Computed values

At the r²SCAN+rVV10 level, SiMe3Cl adsorbed on bare monoclinic HfO2(-111) (molecular adsorbate, areal density 0.76 nm⁻²) (remark: at best metastable, as a reacted form is lower in r2SCAN+rVV10) shows a net Bader charge of the adsorbate of 0.02 e and an adsorption-induced vacuum level shift of -0.86 eV.
At the HSE06 (partly with r²SCAN force constants) + T-matrix and Boltzmann transport level, La(Zn) in indium gallium zinc oxide (R3m) (orientationally averaged, ordered configuration, 1×10²⁰ cm⁻³ defects in the +1 charge state, without scattering by free carriers) (remark: the same calculation in r2SCAN missed its lab check on dopants that give free carriers; the defect's scattering is probably a little low; the real, disordered material conducts heat much less well) shows a LTC at 300 K with a 20 nm boundary MFP of 4.84 W/(m·K), a LTC at 300 K with a 100 nm boundary MFP of 7.29 W/(m·K) and a LTC at 300 K with a 1000 nm boundary MFP of 10.5 W/(m·K).
At the LAK + Boltzmann transport with a constant mean free path level, LiRhAl2 (Fm-3m) (r2SCAN-relaxed structure) (remark: not checked against measurements) shows an orbital magnetoresistance with the field perpendicular to the current (three-axis average, field × mean free path = 100 T nm) of 0.37 %, an orbital magnetoresistance with the field perpendicular to the current (three-axis average, field × mean free path = 1000 T nm) of 15 %, a longitudinal orbital magnetoresistance Δρ/ρ at Bℓ = 100 T nm, averaged over three axes of 0.23 % and a longitudinal orbital magnetoresistance Δρ/ρ at Bℓ = 1000 T nm, averaged over three axes of 9.6 %.
At the CCSD(T)//PBE0-D3(BJ) level, the gas-phase reaction GaMe2(tBu) → GaHMe2 + Me2C=CH2 (remark: the same calculation in ωB97M-V missed its lab check) shows a one-step activation enthalpy at 298 K of 148.1 kJ mol⁻¹.
At the PBEsol on r²SCAN+rVV10 geometries level, rutile TiO2 with 2 Ga for Ti and 1 O vacancy in 8 formula units (lowest arrangement found, (110) film clamped to the lattice of MoO2, space group P1, the ideal rutile cell's axes a ≤ b) (remark: not checked against measurements; for one orientation of the dopants) shows a mean O Born charge Z* parallel to a of -2.45 e, a site-averaged b-axis Born effective charge of oxygen of -2.46 e and an average Born effective charge of O along the c axis of -3.04 e.
According to transition-state theory on optB88-vdW//r²SCAN+rVV10, the reaction Hf(NEtMe)4 → Hf(NEtMe)3* + NEtMe* (Hf(NEtMe)4 = tetrakis(ethylmethylamido)hafnium) on bare TiN(100) (1.16 nm² cell, gas at 10 Pa) (remark: r2SCAN+rVV10 missed its lab check on sticking probabilities; crowded by its periodic images; the product can fall back, so it assumes a further step that takes 1 s; with estimated vibrations) has a log10 of the net rate per site in s⁻¹ at 150 °C, ignoring competing reactions of -4.2, a log10 of the net rate per site in s⁻¹ at 250 °C, ignoring competing reactions of -3.5, a log10 of the net rate per site in s⁻¹ at 350 °C, ignoring competing reactions of -3.3 and a log10 of the net rate per site in s⁻¹ at 450 °C, ignoring competing reactions of -5.5.
At the ωB97M-V//r²SCAN+rVV10 level, the reaction O-H* + InMe3 → O-InMe2* + CH4 (first ligand exchange) on anatase TiO2(001) ALD starting surface with 4.7 terminal hydroxyls (OH) per nm² (slab model with a 1.28 nm² lateral cell) (remark: not checked against measurements) shows a binding energy before reaction (negative if bound) of -0.96 eV and a reaction energy ΔE, separated reactants → separated products, at the most favorable site found of -2.27 eV.
According to B2GP-PLYP-D3(BJ)//ωB97X-D3(BJ), the gas-phase dissociative ionization e⁻ + SnH(OMe)2 → Sn(OMe)2 + H⁺ + 2 e⁻ (remark: not checked against measurements) has a thermochemical threshold at 0 K of 14.34 eV.